Formula	Symmetry	System	Method	Remark	Result	expt.
orthorhombic V₂O₅	No. 59	manganese incorporated on the vanadium sublattice, 1/8 substitution	DFT-r2SCAN	doubtful	maximum local spin moment 1.613 μB	-
Sc₄ZrZn(110) surface	No. 123	6.8 Å thick film	DFT-HSE06	-	electron work function 3.17 eV	-
Zr₂AuAl₂	No. 127	-	DFT-r2SCAN	-	DOS near E_F (about ±0.2 eV) 0.315 states/eV per atom	-
Ti₃Ge₂	No. 127	neutral missing titanium atom (4-fold site), 30-atom host supercell, Ge-rich regime	OFR2	doubtful: it includes the strain energy of another functional's geometry	E_form 1.68 eV	-
B₄P₃Sb	No. 38	neutral antimony interstitial, calculated in a cell of 64 atoms	DFT-r2SCAN	doubtful: the moment doesn't fit the electron count, so bands are partly filled on this k-mesh	net spin magnetic moment per cell 0.750 μB; maximum local spin moment 0.129 μB	-
Cu₃Sn	No. 221	-	DFT-r2SCAN	-	lattice parameter a 3.830 Å; mass density 9.140 g/cm³; mean nearest-neighbour distance 2.709 Å; shortest interatomic distance 2.709 Å	Cu3Sn (orthorhombic Cu3Ti type, Pmmn): density = 8.9 g/cm³
Sc₂ZrZn(110) surface	No. 123	9.0 Å thick film	optB88-vdW	-	electron work function 3.66 eV	-
AgNiO₂	-	film, in (100) orientation,, ca. 10 Å thick, in the ordered crystal's own setting	DFT-PBEsol	-	DOS near E_F (about ±0.2 eV) 0.514 states/eV per atom; spin polarization ratio near the Fermi energy 14.19 %; maximum local spin moment 0.533 μB	-
MgLaY	-	film, in (100) orientation,, approximately 8 Å thick, with Cd on the outermost Mg sites	MS1	-	electron work function 3.03 eV	-
Ta₃NbV(010) surface	No. 12	6.8 Å thick film	DFT-r2SCAN	-	electron work function 4.77 eV	-
Sr₂AuIn₃	No. 8	-	mTASK	-	DOS near E_F (about ±0.2 eV) 0.407 states/eV per atom	-
Rb₂NaAlH₆	No. 225	-	DFT-r2SCAN	-	lattice parameter a 8.274 Å	-